Calculated properties

ZnO(101̄0)-supported Rh_4 (clean surface, wurtzite phase), lowest total energy among the structures sampled, no cluster-surface reaction by GGA-PBEsol (remark: the same calculation in r2SCAN+rVV10 missed its lab check; rests on an intact structure that is metastable against reacting with the surface; its magnetic state differs between methods) → ΔE of fission into supported clusters of size 2 and 2 2.67 eV
a 4-atom Ta cluster on bare AlN(10-10), lowest form found, unreacted with the surface by HSE06+D3(BJ)//r2SCAN+rVV10 (remark: the same calculation in r2SCAN+rVV10 missed its lab check; rests on an intact structure that is metastable against reacting with the surface; the program warned about an electronic state; the flat form isn't level) → ΔE of fission into supported clusters of size 2 and 2 3.69 eV